* Hf2Ti3O10 (space group C2/m): MACE-MPA-0 (machine-learned potential) min. optical phonon freq. at Γ (imag. as negative) -175.9 1/cm
* IrO2 (space group P42/mnm), +1.5% biaxial strain in the (110) plane: DFT (PBE) min. optical phonon freq. at Γ (imag. as negative) 168.3 1/cm
* L10 NiFe (space group P4/mmm), +2% biaxial strain in the (001) plane: SevenNet-l3i5 (machine-learned potential) min. optical phonon freq. at Γ (imag. as negative) 191.8 1/cm
* NaNbSe2 (space group P63/mmc), under biaxial strain of +2.4% in the (0001) plane: vdW-DF-cx min. optical phonon freq. at Γ (imag. as negative) 44.36 1/cm
* Al4SbPAs2 (space group Pm), +1.5% uniaxial strain along [001]: r2SCAN meta-GGA min. optical phonon freq. at Γ (imag. as negative) 62.86 1/cm
* Mg2CdZnS4 (space group P4/mmm): SevenNet-l3i5 (machine-learned potential) min. optical phonon freq. at Γ (imag. as negative) -82.35 1/cm
* ZrSiC2 (space group P63mc), under uniaxial strain of -0.75% in the [0001] direction: r2SCAN meta-GGA min. optical phonon freq. at Γ (imag. as negative) 22.80 1/cm, average electronic part of the relative permittivity 12.12, polarization-averaged long-wavelength refractive index 3.481
* Li2AuGa (space group F-43m): DFT (PBEsol) min. optical phonon freq. at Γ (imag. as negative) 133.8 1/cm